DFT results

[PBE+D3(BJ)] In6Se5S, nanosheet, uniaxial ε = +1% along the shortest lattice translation: conduction-band effective mass = 0.19 m₀
[DFT-PBE] Pb2HfSnO6 [I4/m]: conduction-band effective mass = 0.31 m₀
[GLLB-SC] W3S5Se, nanosheet, uniaxial ε = +0.75% along the shortest lattice translation: conduction-band effective mass = 0.30 m₀
[DFT-r2SCAN] trigonal ordered AlAs0.5Sb0.5 [P3m1]: conduction-band effective mass = 0.13 m₀
[DFT-PBE] monoclinic ordered Sc0.75In0.25N [C2/m], under biaxial strain of -0.8% in the (100) plane: conduction-band effective mass = 0.49 m₀
[DFT-PBE] Pb2HfZrO6 [Pmm2]: conduction-band effective mass = 0.33 m₀
[DFT-PBE] antifluorite Li2Te [Fm-3m], at 1 GPa: conduction-band effective mass = 0.35 m₀
[DFT-PBEsol] tetragonal ordered AlP0.5As0.5 [P-4m2]: conduction-band effective mass = 0.29 m₀